Formula, Space group, Case, Theory, Remark, Computed electronic band gap [eV]
intermetallic PdTl₆, P4/mmm, -, vdW-DF3-opt2, -, 0.00
intermetallic NbPd₃Zn₂, P4/mmm, "(110) face, film thickness 8.0 Å", DFT-HSE06, -, 0.00
palladium zinc phosphide (Pd₈Zn₃P₂), Cmmm, "(110) face, film thickness 13.0 Å", BEEF-vdW, -, 0.00
strontium lead fluoride (SrPb₂F₆), Immm, "(001) face, film thickness 12.4 Å", DFT (LDA), -, 4.07
Sc5Fe, C2/m, -, r2SCAN+rVV10, -, 0.00
intermetallic W₂Mo, -, "(101) film, ≈12-Å-thick layer, film plane {310} in the underlying cubic frame, outermost W exchanged for V", DFT-PBEsol, -, 0.00
Ge₂Hf₃SiTi₃, P6̄2m, -, DFT-r2SCAN, -, 0.00
AgBr₄CsCuLi, C2, -, DD-RSH-CAM, -, 5.45
ordered Ta₂W₂.₅Mo₀.₅, P4/mmm, "(110) face, film thickness 4.5 Å", DFT-PBEsol, -, 0.00
TiWN, I41md, "(110) surface, 6.0 Å film", DFT-r2SCAN, -, 0.00
yttrium aluminum indium telluride (YAl₂In₃Te₆), C2/m, -, DFT-PBEsol, -, 0.00
GePdS₃, Cmc2₁, "sheet, layer count 3", HSE12, doubtful: the cell may not be fully relaxed, 2.08